Computed values

At the r²SCAN with half a core hole level, an O atom (neighbours Ga at 1.86 Å (which has 4 O), Zn at 2.00 Å (4 O), In at 2.19 Å (5 O), In at 2.57 Å (4 O); 2.23 Å from the defect) at an O vacancy (charge 0; the missing O was bonded to 2 In and 1 Ga; nearest metals In at 1.5 Å, In at 2.0 Å, Ga at 2.1 Å, Ga at 3.2 Å and Zn at 3.4 Å) in amorphous In-Ga-Zn oxide (In:Ga:Zn = 2:1:2) (1 eV broadening, energy scale calibrated to ZnO's measured peak) (remark: not checked against measurements; a learned potential made the glass) shows an absolute height of the 1st of 3 peaks in the oxygen K-edge absorption spectrum of 1.14 Mb, a X-ray absorption cross-section σ at the 2nd of 3 O K-edge peaks of 0.97 Mb and a σ$_{peak}$ (O K-edge XAS, peak 3 of 3) of 0.81 Mb.

According to r²SCAN with half a core hole, an O atom (of a hydroxyl; neighbours Zn at 1.99 Å (which has 4 O), Zn at 2.00 Å (5 O), Zn at 2.07 Å (5 O); H at 1.008 Å; 1.01 Å from the defect) at interstitial H (charge +1; as a hydroxyl; nearest metals Zn at 2.4 Å, Zn at 2.5 Å, Zn at 2.5 Å, Zn at 2.6 Å and Zn at 2.8 Å) in amorphous gallium zinc oxide with an atomic Ga:Zn ratio of 1:5 (1 eV broadening, energy scale calibrated to ZnO's measured peak) (remark: not checked against measurements; a learned potential made the glass; includes a lasting rearrangement of the glass) has an absolute height of the 1st of 3 peaks in the oxygen K-edge absorption spectrum of 0.88 Mb, a X-ray absorption cross-section σ at the 2nd of 3 O K-edge peaks of 0.98 Mb and a σ$_{peak}$ (O K-edge XAS, peak 3 of 3) of 1.12 Mb.

According to r²SCAN with half a core hole, an O atom (neighbours Ga at 1.82 Å (which has 4 O), In at 2.11 Å (5 O), In at 2.12 Å (6 O); 2.75 Å from the defect) at an O vacancy (charge +2; the missing O was bonded to 1 In and 2 Ga; nearest metals In at 2.2 Å, Ga at 2.4 Å, Ga at 3.2 Å, In at 3.7 Å and Ga at 3.8 Å) in In-Ga-Zn oxide (amorphous, 3:2:1 metal atomic ratio) (1 eV broadening, energy scale calibrated to ZnO's measured peak) (remark: not checked against measurements; a learned potential made the glass) has an absolute height of the 1st of 3 peaks in the oxygen K-edge absorption spectrum of 1.14 Mb, a X-ray absorption cross-section σ at the 2nd of 3 O K-edge peaks of 1.21 Mb and a σ$_{peak}$ (O K-edge XAS, peak 3 of 3) of 0.73 Mb.

According to LAK with a full core hole on r²SCAN geometries, an O atom (neighbours Zn at 1.97 Å (which has 4 O), Zn at 2.00 Å (5 O), Ga at 2.06 Å (5 O), In at 2.25 Å (5 O)) in amorphous In-Ga-Zn oxide (In:Ga:Zn = 1:4:1) (defect-free, quenched sample 6, rearranged to a lower form, 1 eV broadening, energy scale calibrated to ZnO's measured peak) (remark: not checked against measurements; a learned potential made the glass) has an absolute height of the 1st of 2 peaks in the oxygen K-edge absorption spectrum of 1.21 Mb and a X-ray absorption cross-section σ at the 2nd of 2 O K-edge peaks of 0.71 Mb.

At the r²SCAN with half a core hole level, an O atom (neighbours In at 2.04 Å (which has 4 O), In at 2.07 Å (5 O), In at 2.13 Å (5 O); 2.83 Å from the defect) at an O vacancy (charge +2; the missing O was bonded to 3 In; nearest metals In at 2.3 Å, In at 2.4 Å, In at 3.3 Å, In at 3.4 Å and In at 4.0 Å) in non-crystalline In$_2$O$_3$ (1 eV broadening, energy scale calibrated to ZnO's measured peak) (remark: not checked against measurements; a learned potential made the glass; includes a lasting rearrangement of the glass) shows an absolute height of the 1st of 4 peaks in the oxygen K-edge absorption spectrum of 1.28 Mb, a X-ray absorption cross-section σ at the 2nd of 4 O K-edge peaks of 0.77 Mb, a σ$_{peak}$ (O K-edge XAS, peak 3 of 4) of 0.61 Mb and an O K-edge absorption cross section at the 4th of 4 peaks of 0.48 Mb.

At the r²SCAN with half a core hole level, an O atom (neighbours In at 2.14 Å (which has 5 O), In at 2.15 Å (5 O), In at 2.26 Å (6 O), In at 2.40 Å (5 O); 2.37 Å from the defect) at an O vacancy (charge +2; the missing O was bonded to 4 In; nearest metals In at 2.1 Å, In at 2.2 Å, In at 2.5 Å, In at 2.6 Å and Zn at 3.4 Å) in In-Ga-Zn oxide (amorphous, 10:1:1 metal atomic ratio) (1 eV broadening, energy scale calibrated to ZnO's measured peak) (remark: not checked against measurements; a learned potential made the glass) shows an absolute height of the 1st of 3 peaks in the oxygen K-edge absorption spectrum of 1.14 Mb, a X-ray absorption cross-section σ at the 2nd of 3 O K-edge peaks of 0.89 Mb and a σ$_{peak}$ (O K-edge XAS, peak 3 of 3) of 0.45 Mb.

According to r²SCAN with half a core hole, an O atom (of a hydroxyl; neighbours Zn at 2.08 Å (which has 4 O), Zn at 2.11 Å (4 O), In at 2.13 Å (5 O); H at 0.988 Å; 0.99 Å from the defect) at interstitial H (charge +1; as a hydroxyl; nearest metals Zn at 2.4 Å, Zn at 2.6 Å, Ga at 2.6 Å, In at 2.8 Å and Ga at 2.8 Å) in In-Ga-Zn oxide (amorphous, 1:1:2 metal atomic ratio) (1 eV broadening, energy scale calibrated to ZnO's measured peak) (remark: not checked against measurements; a learned potential made the glass) has an absolute height of the 1st of 2 peaks in the oxygen K-edge absorption spectrum of 0.56 Mb and a X-ray absorption cross-section σ at the 2nd of 2 O K-edge peaks of 1.52 Mb.

According to r²SCAN with half a core hole, an O atom (of a hydroxyl; neighbours Ga at 1.89 Å (which has 4 O), In at 2.17 Å (5 O); H at 0.977 Å; 0.98 Å from the defect) at interstitial H (charge +1; as a hydroxyl; nearest metals Ga at 2.5 Å, Ga at 2.7 Å, In at 2.8 Å, Ga at 3.3 Å and Ga at 3.9 Å) in amorphous InGaZnO4 of low density (4.75 g/cm³) (1 eV broadening, energy scale calibrated to ZnO's measured peak) (remark: not checked against measurements; a learned potential made the glass; includes a lasting rearrangement of the glass) has an absolute height of the 1st of 2 peaks in the oxygen K-edge absorption spectrum of 1.23 Mb and a X-ray absorption cross-section σ at the 2nd of 2 O K-edge peaks of 0.52 Mb.

According to r²SCAN with half a core hole, an O atom (neighbours Ga at 1.86 Å (which has 4 O), Ga at 1.89 Å (5 O), In at 2.10 Å (5 O); 2.72 Å from the defect) at an O vacancy (charge 0; the missing O was bonded to 2 Ga; nearest metals Ga at 1.6 Å, Ga at 1.7 Å, Ga at 2.6 Å, In at 3.3 Å and In at 3.5 Å) in amorphous In-Ga oxide (In:Ga = 1:2) (1 eV broadening, energy scale calibrated to ZnO's measured peak) (remark: not checked against measurements; a learned potential made the glass) has an absolute height of the 1st of 2 peaks in the oxygen K-edge absorption spectrum of 1.11 Mb and a X-ray absorption cross-section σ at the 2nd of 2 O K-edge peaks of 0.49 Mb.

According to r²SCAN with a full core hole, an O atom (neighbours Ga at 1.80 Å (which has 4 O), Zn at 1.91 Å (4 O), Zn at 1.91 Å (4 O); 3.32 Å from the defect) at an O vacancy (charge +2; the missing O was bonded to 1 Ga and 2 Zn; nearest metals Zn at 2.5 Å, Zn at 2.5 Å, Ga at 2.8 Å, Ga at 3.1 Å and Ga at 3.4 Å) in amorphous gallium zinc oxide with an atomic Ga:Zn ratio of 1:1 (1 eV broadening, energy scale calibrated to ZnO's measured peak) (remark: not checked against measurements; a learned potential made the glass; includes a lasting rearrangement of the glass) has an absolute height of the 1st of 3 peaks in the oxygen K-edge absorption spectrum of 1.18 Mb, a X-ray absorption cross-section σ at the 2nd of 3 O K-edge peaks of 0.84 Mb and a σ$_{peak}$ (O K-edge XAS, peak 3 of 3) of 0.40 Mb.

At the r²SCAN with half a core hole level, an O atom (neighbours Ga at 1.84 Å (which has 4 O), Ga at 1.99 Å (4 O), Ga at 2.03 Å (5 O)) in non-crystalline Ga$_2$O$_3$ (defect-free, quenched sample 5, 1 eV broadening, energy scale calibrated to ZnO's measured peak) (remark: not checked against measurements; a learned potential made the glass) shows an absolute height of the 1st of 2 peaks in the oxygen K-edge absorption spectrum of 0.98 Mb and a X-ray absorption cross-section σ at the 2nd of 2 O K-edge peaks of 1.27 Mb.

According to r²SCAN with half a core hole, an O atom (neighbours Zn at 1.93 Å (which has 4 O), Zn at 1.94 Å (4 O), Zn at 1.99 Å (4 O), Zn at 2.00 Å (4 O)) in amorphous indium zinc oxide with an atomic In:Zn ratio of 1:2 (defect-free, quenched sample 6, 1 eV broadening, energy scale calibrated to ZnO's measured peak) (remark: not checked against measurements; a learned potential made the glass) has an O K-edge peak absorption cross section (single peak) of 1.25 Mb.

At the r²SCAN with half a core hole level, an O atom (neighbours Ga at 1.78 Å (which has 4 O), Ga at 1.80 Å (4 O), Zn at 2.44 Å (5 O)) in amorphous gallium zinc oxide with an atomic Ga:Zn ratio of 1:2 (defect-free, quenched sample 7, rearranged to a lower form, 1 eV broadening, energy scale calibrated to ZnO's measured peak) (remark: not checked against measurements; a learned potential made the glass) shows an absolute height of the 1st of 2 peaks in the oxygen K-edge absorption spectrum of 1.01 Mb and a X-ray absorption cross-section σ at the 2nd of 2 O K-edge peaks of 0.73 Mb.

At the r²SCAN with a full core hole level, an O atom (neighbours In at 2.09 Å (which has 6 O), In at 2.13 Å (6 O), In at 2.28 Å (6 O), Zn at 2.32 Å (4 O)) in In-Ga-Zn oxide (amorphous, 2:1:3 metal atomic ratio) (defect-free, quenched sample 6, 1 eV broadening, energy scale calibrated to ZnO's measured peak) (remark: not checked against measurements; a learned potential made the glass) shows an absolute height of the 1st of 2 peaks in the oxygen K-edge absorption spectrum of 1.02 Mb and a X-ray absorption cross-section σ at the 2nd of 2 O K-edge peaks of 0.78 Mb.

According to r²SCAN with a full core hole, an O atom (neighbours Ga at 1.82 Å (which has 4 O), Ga at 1.84 Å (4 O), Zn at 1.99 Å (4 O)) in amorphous gallium zinc oxide with an atomic Ga:Zn ratio of 5:1 (defect-free, quenched sample 5, 1 eV broadening, energy scale calibrated to ZnO's measured peak) (remark: not checked against measurements; a learned potential made the glass) has an absolute height of the 1st of 3 peaks in the oxygen K-edge absorption spectrum of 1.20 Mb, a X-ray absorption cross-section σ at the 2nd of 3 O K-edge peaks of 0.43 Mb and a σ$_{peak}$ (O K-edge XAS, peak 3 of 3) of 0.42 Mb.

According to LAK with a full core hole on r²SCAN geometries, an O atom (neighbours Ga at 1.78 Å (which has 4 O), Ga at 1.98 Å (5 O), In at 2.11 Å (6 O)) in amorphous indium gallium oxide with an atomic In:Ga ratio of 1:5 (defect-free, quenched sample 3, 1 eV broadening, energy scale calibrated to ZnO's measured peak) (remark: not checked against measurements; a learned potential made the glass) has an absolute height of the 1st of 4 peaks in the oxygen K-edge absorption spectrum of 1.14 Mb, a X-ray absorption cross-section σ at the 2nd of 4 O K-edge peaks of 0.78 Mb, a σ$_{peak}$ (O K-edge XAS, peak 3 of 4) of 0.59 Mb and an O K-edge absorption cross section at the 4th of 4 peaks of 0.40 Mb.